Simulation summary

Crystal & Symmetry & System & Theory & Remark & Surface energy γ [J/m^2] \\
\hline
CuInSn & R-3m & (11-20) surface, 8.9 Å film & r2SCAN+SOC & doubtful: it includes the strain energy of another functional's geometry & 0.6 \\
Ag₂SrTe₂ (0 0 1) surface & #15 & 6.8 Å thick film & hybrid DFT (HSE06) & - & 0.1 \\
In₆Ni₃Pd (112̄0) surface & #156 & 8.8 Å thick film & BEEF-vdW & doubtful: it includes the strain energy of another functional's geometry & 0.8 \\
Au₃Rb₅O₂ (1 0 0) surface & #55 & 7.3 Å thick film & AM05 & doubtful: it includes the strain energy of another functional's geometry & 0.3 \\
Ni₂PdPt₂Fe₂ (1 0 0) surface & #12 & 8.1 Å thick film & DFT (PBEsol) & - & 2.5 \\
ZnPd₄Sc₂Y (112̄0) surface & #166 & 9.1 Å thick film & hybrid DFT (HSE06) & doubtful: it includes the strain energy of another functional's geometry & 1.2 \\
Ru₃Ti₂Sb₂ (112̄0) surface & #160 & 10.9 Å thick film & N12 & doubtful: it includes the strain energy of another functional's geometry & 1.9 \\
Co₃Mn₃Si₂ (112̄0) surface & #160 & 7.9 Å thick film & HSE03 & doubtful: it includes the strain energy of another functional's geometry & 1.7 \\
SnInAu₂Ba (1 1 0) surface & #129 & 4.9 Å thick film & PET-MAD-S 1.6 (machine-learned potential) & - & 0.6 \\
Pd3Au3Cu2 & Immm & (100) surface, 3.9 Å film & rev-vdW-DF2 & doubtful: it includes the strain energy of another functional's geometry & 1.7 \\
BeNaP (1 0 0) surface & #129 & 5.6 Å thick film & PET-OMat-S (machine-learned potential) & - & 0.5 \\
In4AlP2Sb3 & Cm & (010) surface, 6.5 Å film & SevenNet-l3i5 (machine-learned potential) & - & 0.4 \\
Ag₂TeO₃ (0 0 1) surface & #14 & 10.8 Å thick film & MS1 & doubtful: it includes the strain energy of another functional's geometry & 0.3 \\
MoAl & Fd-3m & (001) surface, 6.2 Å film & PET-MAD-S 1.6 (machine-learned potential) & - & 2.5 \\
Y3Te2Se & I4/mmm & (001) surface, 9.1 Å film & SevenNet-0 (machine-learned potential) & - & 0.2 \\
AlTiSiN & P63mc & (10-10) surface, 7.4 Å film & DFT-LDA & doubtful: it includes the strain energy of another functional's geometry & 1.5 \\
HgSnS₂ (0 1 0) surface & #2 & 10.4 Å thick film & hybrid DFT (HSE06) & doubtful: it includes the strain energy of another functional's geometry & 0.3 \\
Sn₃As₂S₆ (101̄1) surface & #147 & 13.2 Å thick film & SCAN+rVV10 & doubtful: it includes the strain energy of another functional's geometry & 0.1 \\
La4CuZn & P4/mmm & (110) surface, 5.2 Å film & WC & doubtful: it includes the strain energy of another functional's geometry & 1.0 \\
WTaN₂ (112̄0) surface & #156 & 4.5 Å thick film & HSE03 & doubtful: it includes the strain energy of another functional's geometry & 1.3 \\
Zn₄Ag₃Co (1 1 0) surface & #123 & 10.1 Å thick film & DFT-LDA & doubtful: it includes the strain energy of another functional's geometry & 1.8 \\
In₂IrBa (112̄0) surface & #160 & 4.7 Å thick film & PET-MAD-S 1.6 (machine-learned potential) & - & 0.6 \\
Pd2PtGe2 & Cmc21 & (010) surface, 20.4 Å film & rev-vdW-DF2 & doubtful: it includes the strain energy of another functional's geometry & 1.2 \\
AuPd₂Zr₂ (0 0 1) surface & #63 & 4.9 Å thick film & hybrid DFT (HSE06) & doubtful: it includes the strain energy of another functional's geometry & 1.5 \\
Pt₂Ca₅ (0 0 1) surface & #15 & 11.2 Å thick film & DFT (PBEsol) & - & 0.8 \\
zinc blende BP (1 1 0) surface & #216 & 4.8 Å thick film & PET-MAD-S 1.6 (machine-learned potential) & - & 2.1 \\
InSc₂S (112̄0) surface & #166 & 3.5 Å thick film & MACE-MPA-0 (machine-learned potential) & - & 1.0 \\
CdMgS₂ (0 1 0) surface & #26 & 14.1 Å thick film & DFT-LDA & doubtful: it includes the strain energy of another functional's geometry & 0.5 \\
AlBaSiF (1 0 0) surface & #129 & 16.8 Å thick film & r2SCAN+D4+SOC & - & 0.8 \\
Ru₂Ti₃ (1 0 1) surface & #123 & 9.0 Å thick film & DFT (r2SCAN) & - & 2.8 \\
Ca4YSe5 & I4/m & (110) surface, 13.0 Å film & r2SCAN+rVV10 & - & 0.8 \\
W₂SrO₆ (0 1 0) surface & #12 & 4.4 Å thick film & hybrid DFT (HSE06) & - & 1.0 \\